Sr₂Bi₂O₇ (space group Imma), (001) surface
functional: DFT-r2SCAN
remark: may be polar
γ_surf: 0.98 J m-2

Ti3V2Si3 (space group P63/mcm), (10-12) surface
functional: DFT-r2SCAN
γ_surf: 2.39 J m-2

Ba₂₄Rh(BO₃)₈P₇ (space group P3̄m1), (0001) surface
functional: DFT-r2SCAN
remark: may be polar
γ_surf: 0.76 J m-2

B2 ScCo, (111) surface
functional: DFT-r2SCAN
γ_surf: 2.03 J m-2

LiSn₄Se₈ (space group F4̄3m), (100) surface
functional: DFT-r2SCAN
γ_surf: 0.25 J m-2

TlHfO(AsO4) (space group Pna21), (011) surface
functional: DFT-r2SCAN
remark: may be polar
γ_surf: 0.94 J m-2

Sr₃MgZnAs₂Se₂ (space group R3m), (101̄7) surface
functional: r2SCAN+rVV10
γ_surf: 0.56 J m-2

NiAs-type aluminum arsenide (space group P6₃/mmc), (112̄2) surface
functional: DFT-r2SCAN
γ_surf: 0.63 J m-2

CaRh3Ga2 (space group P6/mmm), (10-10) surface
functional: DFT-PBEsol
γ_surf: 1.62 J m-2

CsAgTe (space group R3̄), (0001) surface
functional: r2SCAN+rVV10
remark: perhaps lowered by a distortion
γ_surf: 0.30 J m-2

HfZr₂ (space group Cmcm), (311) surface
functional: DFT-r2SCAN
γ_surf: 1.82 J m-2

LiSrAlF6 (space group P-31c), (11-24) surface
functional: DFT-r2SCAN
γ_surf: 0.67 J m-2

cubic silver phosphate, (221) surface
functional: DFT-r2SCAN
remark: perhaps lowered by a distortion
γ_surf: 0.60 J m-2

LaPt₄Hg (space group F4̄3m), (211) surface
functional: DFT-r2SCAN
γ_surf: 1.52 J m-2

K₈Mg₇InOF₂₃ (space group P4mm), (100) surface
functional: r2SCAN+rVV10
γ_surf: 0.69 J m-2

LuScAl2O6 (space group Pmc21), (211) surface
functional: DFT-r2SCAN
γ_surf: 1.71 J m-2

MgNiAl₂ (space group P4/mmm), (110) surface, no spin
functional: DFT-r2SCAN
γ_surf: 1.17 J m-2

Cd₂AuAlS₄ (space group I4̄2m), (110) surface
functional: DFT-r2SCAN
γ_surf: 0.39 J m-2

As₂Se₂S (space group Pnma), (101) surface
functional: r2SCAN+D4
γ_surf: 0.18 J m-2

Ni₅ZnGe₃ (space group P6₃/mcm), (101̄0) surface, no spin
functional: DFT-r2SCAN
γ_surf: 1.06 J m-2

AcAsS (space group P2₁/m), (201̄) surface
functional: DFT-r2SCAN
γ_surf: 0.72 J m-2

CaNi₈Zn₄ (space group I4/mmm), (110) surface, no spin
functional: DFT-r2SCAN
γ_surf: 1.66 J m-2

Sc₈SbO₄(AsO₄)₇ (space group I4̄2m), (102) surface
functional: DFT-r2SCAN
γ_surf: 1.59 J m-2

Cs₃SbSe₃ (space group P2₁3), (110) surface
functional: r2SCAN+rVV10
γ_surf: 0.25 J m-2